Calculated properties

formula	space group	system	functional	remark	heat of formation [eV atom⁻¹]
InGaAsSb	P3m1	-	LDA	-	-0.16
Sc₈C₄S₂TeSe	Imm2	-	SG4	doubtful: it includes the strain energy of another functional's geometry	-1.19
Mn₂V	Fd3̄m	-	MS2	-	-0.01
Fe3Co2PdNi6	Pmm2	-	HSE06	-	-0.24
SrFe2Se4	I4/m	-	PBEsol	-	-0.66
Cs2TcF6	P-3m1	-	PBEsol	-	-2.45
YTiAu6	P1	P1 order with 67% unlike pairs	PBEsol	-	-0.54
SnAgMn₂S₄	I4̄2m	-	vdW-DF-C09	doubtful: it includes the strain energy of another functional's geometry	-0.48
Hg8S6TeSe	Pm	-	r2SCAN	doubtful: two programs disagree under PBEsol	-0.19
Ge₃SeS₅	R3	-	r2SCAN+D3(BJ)	-	-0.32
Al4B3As7	R3m	-	PBEsol	-	-0.03
PdGeTe₃	C2/m	-	rev-vdW-DF2	-	-0.10
C7H5As	Pc	-	r2SCAN+D3(BJ)	-	0.26
Hg₂MgS₂Se	C2	-	rev-vdW-DF2	-	-0.60
Au₂CO₃	P2₁/m	-	r2SCAN+D3(BJ)	doubtful: it includes the strain energy of another functional's geometry	-0.51
GaAuAgBO₄	I4̄	-	PBEsol	-	-1.21